Simulation summary

Calculations on an O atom (bonded to Ti of the surface) of the adsorbed product of the step RuO4 → RuO3* + O* on pristine TiN(100) (surface coverage 0.86 nm⁻²) with r2SCAN on r2SCAN+rVV10 geometries (remark: may be in another magnetic state; the product may have lower forms) yield a Bader effective charge of oxygen in the ground state of -0.92 e, a QTAIM charge of O in the presence of the core hole, including the hole's charge of -0.61 e and a number of electrons gained by the adsorbate on core-hole formation from Bader analysis, which overestimates the charge transfer of 0.72.
Calculations on Cu replacing Hf (Cu_Hf) in HfZrO4 (Pc, no. 7) (net spin moment: 3 μB for charge +2, 4 μB for charge +1, metastable defect configuration for charge +1) with HSE06 (remark: the same atoms are lower as another defect; one charge is never the lowest (negative U); the host also self-traps holes; such barriers missed their lab check, and real ones can be far lower) yield a classical thermal barrier for hole capture from the 1D configuration-coordinate model, starting charge state +1 of 0.01 eV and a non-radiative hole-capture barrier by Marcus theory, starting from charge state +1 of 0.01 eV.
Calculations on a free pair of neutral tellurium and lead atoms (pair energy minus the sum of the isolated-atom energies, lowest state found) with scalar-relativistic r2SCAN (remark: not checked against measurements; lacks spin-orbit coupling, which matters here) yield a two-body interaction energy at 2 Å separation of 2.007 eV, a two-body interaction energy at 2.2 Å separation of -1.900 eV and a two-body interaction energy at 2.4 Å separation of -3.477 eV.
With r2SCAN+rVV10//rev-vdW-DF2, we obtain for an overlayer of CH3CH(CH2)CH3 on Al-terminated Al3Ti(110) (A = 1.4 nm²) (remark: not checked against measurements; at best metastable in rev-vdW-DF2; may be far too high, as forms that rebuild the surface were set aside) a mean energy of formation per adsorbate from CH4(g) and H2(g) at 6.4 per nm² of 3.49 eV.
With transition-state theory with Eckart tunneling on ωB97M-V//ωB97X-D3(BJ), we obtain for the gas-phase abstraction Ir(MeCp)(chd) + NH2 → Ir(cyclo[CH2CHCHCHCHCH])(MeCp) + NH3 (chd: 1,3-cyclohexadiene) (remark: not checked against measurements) a log10(k∞/cm³ molecule⁻¹ s⁻¹) at 100 °C of -15.7, a log10(k∞/cm³ molecule⁻¹ s⁻¹) at 200 °C of -15.3, a log10(k∞/cm³ molecule⁻¹ s⁻¹) at 300 °C of -15.0 and a log10(k∞/cm³ molecule⁻¹ s⁻¹) at 400 °C of -14.8.
Calculations on the reaction N-H* + SiMe3(NMe2) → N-SiMe3* + HNMe2 (SiMe3(NMe2) = (dimethylamino)trimethylsilane) on α-cristobalite SiO2(101) slab terminated with NH2 at 4.9 groups/nm² (supercell area of 1.63 nm²) with r2SCAN+rVV10 (remark: not checked against measurements; the slab has a lower form; the surface is metastable, as it has a lower form) yield a ΔEr for forming the adsorbed products from the non-interacting reactants of -0.84 eV, a reaction energy from the separated reactants to the separated products of -0.42 eV and a ΔE_des (gaseous product) of 0.42 eV.
Calculations on the reaction Hf* + F* + H(Me2amd)(g) → Hf(Me2amd)* + HF(g) (Me2amd = N,N'-dimethylacetamidinate) at the added Hf atom (originally bonded to 6 F) on HfF4(100) plus one HfF4 unit (cell area 1.52 nm²) with HSE06-D3(BJ)//r2SCAN+rVV10 (remark: not checked against measurements) yield a ligand uptake energy (negative = exothermic) of -0.68 eV.
Calculations on splitting of CH3N(C)CH* into co-products CH3NC* and CH* on the (0001) face of ruthenium with optB88-vdW//rev-vdW-DF2 (remark: not checked against measurements) yield a reaction energy at infinite separation of the adsorbed species of -0.76 eV.
Calculations on a rutile cell of 8 TiO2 formula units with substitution of 1 La for Ti and 1 Cl for O (lowest-energy configuration found, relaxed at zero stress, space group Imm2, ideal rutile axes a ≤ b, single domain, clamped, 0 K) with LDA (remark: the same calculation in r2SCAN+rVV10 missed its lab check; a very soft mode makes the permittivity uncertain along one axis; the cell is polar, so this may be a frozen ferroelectric's response; undoped rutile TiO2 comes out much too soft) yield an average total (electronic + ionic) dielectric constant of 48.2, a total (electronic + ionic) dielectric constant along a of 53.7, a static relative permittivity along the b axis of 53.7 and an εc(0) of 37.3.
Calculations on Pca2₁ HfO2 with 12.5% Al on cation sites, compensated by vacancies on 3.12% of O sites ((001)-oriented film at 0% biaxial strain, single Hf28Al4O62 special quasirandom structure) with HSE06 on r2SCAN+rVV10 geometries (remark: not checked against measurements; a more distorted form of the stress-free polar phase is lower) yield a theoretical Eg (counting any defect levels) of 5.50 eV.
With transition-state theory on optB88-vdW//r2SCAN+rVV10, we obtain for the reaction H2 → H* + H* (on the surface's metal atoms) on bare cubic TaN(100), distorted (surface cell area 1.54 nm², p = 10 Pa) (remark: r2SCAN+rVV10 missed its lab check on barriers; a structure isn't fully relaxed; its electronic state is in doubt; the ideal slab's distortion is peculiar to this cell) an Arrhenius activation energy of the reaction from the adsorbed state at 250 °C of 0.30 eV, a log10 k_fwd (k_fwd in s⁻¹, adsorbed reactant) at 250 °C of 9.3, a common logarithm of the rate coefficient for the reverse process (per second) at 250 °C of 1.6 and a log10 of the reaction probability per surface collision at 250 °C of -5.3.
With r2SCAN, we obtain for an Al atom inserted into amorphous Ti35Al15N50 (optimized from starting points in the largest free-volume pockets, avg. over sites) (remark: a learned potential made the glass) a Bader charge of Al at its equilibrium site of 2.38 e, an atomic volume of Al at its relaxed site from Bader analysis of 4.3 Å³, a magnetic moment of Al at rest of 0.0 Bohr magnetons and a nearest-neighbour distance from Al at its equilibrium position of 1.86 Å.
Calculations on the initial uptake of tricarbonyl(2,3-dimethylbutadiene)ruthenium after the inhibitor bis(dimethylamino)dimethylsilane (100 Pa; a layer with a one-molecule gap in each cell wherever it stays, which leaves SiOCH with none) on uncovered Ru(0001) compared with a SiOCH surrogate, methylated amorphous SiO2 carrying 2.8 Si-bound CH3 and 1.4 OH per nm² (precursor partial pressure 10 Pa) with transition-state theory on rev-vdW-DF2//r2SCAN+rVV10 (no better than guessing on published processes) (remark: this method missed its lab check on sticking probabilities; first steps on ideal surfaces, not a film's selectivity; one patch of a glass that a learned potential made; the limits are for a further step that takes 1 s or no time; the slab may have a lower form; this approach missed its lab check on selectivity; uptake on Ru(0001) may be too high; uptake on SiOCH may be too low) yield a minimum log10 ratio of the uptake rate on Ru(0001) to that on SiOCH at 250 °C of 12.6, a minimum log10 ratio of the uptake rate on Ru(0001) to that on SiOCH at 350 °C of 11.6, an upper bound of log_10(r_Ru(0001)/r_SiOCH), r = uptake rate, at 250 °C of 15.0 and an upper bound of log_10(r_Ru(0001)/r_SiOCH), r = uptake rate, at 350 °C of 14.0.
Calculations on planar-constrained hexagonal h-GaN with 16.7% of the cations replaced by Lu (lattice-matched in plane to wurtzite (0001), biaxially strained by +3%, one SQS supercell (Ga40Lu8N48)) with r2SCAN (remark: not checked against measurements) yield a lattice parameter a of 3.371 Å and a lattice constant c of 4.803 Å.
With PBEsol ΔSCF on r2SCAN+rVV10 geometries, we obtain for an O atom (in MoO2; bonded to Mo, and to Cu of the surface) of the adsorbed product of the step MoO2Cl* → MoO2* + Cl* (earlier: MoO2Cl2 dissociates at its bond to Cl) on clean Cu(111) (surface coverage 1.14 nm⁻²) (remark: its lab check passed, but had no case like this; the product may have lower forms) a BE(O 1s) relative to the Fermi edge with single-line experimental calibration of 529.71 eV.
With HSE06 on r2SCAN geometries, we obtain for an O vacancy holding one H (charge 0; as H on metal; the missing O was bonded to 3 Ga; nearest metals Ga at 1.7 Å, Ga at 1.8 Å, Ga at 2.4 Å, Ga at 3.0 Å and Ga at 3.2 Å) in glassy Ga2O3 (remark: not checked against measurements; a learned potential made the glass; this form is never the stable one in HSE06) a square root of the second central moment of the full EPR spectrum due to In, Ga and H hyperfine interactions of 65.9 mT, a standard deviation of the full EPR spectrum due to In, Ga and H hyperfine splittings excluding the largest-contributing nucleus of 45.8 mT and a spin PR (fraction of the ~180-atom supercell) of 0.037.